Calculated properties

With vdW-DF-cx, we obtain for Mg2ScPt3 (space group P4/mmm) a density of states within about 0.2 eV of the Fermi level of 0.298 states/eV per atom.
With PBEsol, we obtain for SnSiGe2 (space group P3m1) (+1% biaxial strain in the (0001) plane) a density of states within about 0.2 eV of the Fermi level of 0.103 states/eV per atom, an energy relative to the unstrained cell of 1.999 meV/atom and a mean in-plane stress, positive in tension of 1.413 GPa.
Calculations on indium(I) sulfide (In2S) (space group P-3m1) with r2SCAN yield a density of states within about 0.2 eV of the Fermi level of 0.282 states/eV per atom and a mean Fermi velocity of 8.086 10⁵ m/s.
Calculations on Ti3Au2NiGaAl2 (space group Amm2) with PBEsol yield a density of states within about 0.2 eV of the Fermi level of 0.789 states/eV per atom, a shear modulus (Hill average) of 57.32 GPa, a Young's modulus (Hill average) of 152.2 GPa, a Poisson's ratio (Hill average) of 0.327, a longitudinal speed of sound in a polycrystal of 5.074 km/s and a transverse speed of sound in a polycrystal of 2.571 km/s.
Calculations on Rh2NiZn4 (space group I4/mmm) with PBEsol yield a density of states within about 0.2 eV of the Fermi level of 0.192 states/eV per atom, a shear modulus (Hill average) of 72.01 GPa, a Young's modulus (Hill average) of 187.5 GPa, an elastic constant C11 of 205.7 GPa, an elastic constant C12 of 125.8 GPa and an elastic constant C13 of 132.4 GPa.
Calculations on Ga2NSb (space group Pmc2_1) (at 6 GPa) with LDA yield a density of states within about 0.2 eV of the Fermi level of 0.208 states/eV per atom.
With HSE06, we obtain for Ta2AlC MAX phase (-2.4% biaxial strain in the (10-10) plane) a density of states within about 0.2 eV of the Fermi level of 0.269 states/eV per atom, an energy relative to the unstrained cell of 21.48 meV/atom and a mean in-plane stress, positive in tension of -10.65 GPa.
Calculations on WPtCd (space group P4/nmm) (-3% biaxial strain in the (001) plane) with HSE06 yield a density of states within about 0.2 eV of the Fermi level of 0.330 states/eV per atom, an energy relative to the unstrained cell of 45.16 meV/atom and a mean in-plane stress, positive in tension of -14.04 GPa.
Calculations on ScInOSe2 (space group P4/nmm) with MS1 yield a density of states within about 0.2 eV of the Fermi level of 0.292 states/eV per atom.
Calculations on TiRh4 (space group I4/m) with r2SCAN yield a density of states within about 0.2 eV of the Fermi level of 0.703 states/eV per atom, a Drude plasma energy (mean over directions) of 3.854 eV, a Drude plasma energy (in the basal plane) of 3.885 eV, a Drude plasma energy (along c) of 3.791 eV, a resistivity times mean free path, ρλ (mean over directions) of 12.85 10⁻¹⁶ Ω m² and a resistivity times mean free path, ρλ (in the basal plane) of 12.61 10⁻¹⁶ Ω m².
With r2SCAN, we obtain for Ti5Zr (space group P-62m) (on the lattice of Ti5Ta) a density of states within about 0.2 eV of the Fermi level of 0.964 states/eV per atom.
Calculations on Ti3W (space group Pm-3n) with TM yield a density of states within about 0.2 eV of the Fermi level of 2.068 states/eV per atom.
With r2SCAN, we obtain for MoRu3Cu2 (space group P4/mmm) a density of states within about 0.2 eV of the Fermi level of 1.332 states/eV per atom, a Drude plasma energy (mean over directions) of 6.207 eV, a Drude plasma energy (in the basal plane) of 6.897 eV, a Drude plasma energy (along c) of 4.522 eV, a resistivity times mean free path, ρλ (mean over directions) of 5.531 10⁻¹⁶ Ω m² and a resistivity times mean free path, ρλ (in the basal plane) of 4.563 10⁻¹⁶ Ω m².
Calculations on Hf4N2AsSb (space group P-6m2) with HSE06 yield a density of states within about 0.2 eV of the Fermi level of 0.256 states/eV per atom.
With MVS, we obtain for LaCdSi (space group P63/mmc) a density of states within about 0.2 eV of the Fermi level of 0.803 states/eV per atom.
Calculations on ordered Sn0.5Ge1.5C (space group P3m1) (at 5 GPa) with LDA yield a density of states within about 0.2 eV of the Fermi level of 0.142 states/eV per atom.